DFT results

NiCs2O3 (C2/c)
functional: r²SCAN
density: 4.18 g/cm^3
E_coh: 3.59 eV atom⁻¹

olivine MnLiPO4
functional: r²SCAN
density: 3.48 g/cm^3
formation energy with respect to competing phases: -14 meV/atom
E_coh: 5.23 eV atom⁻¹
lab value: density 3.34 g/cm³ (lithiophilite)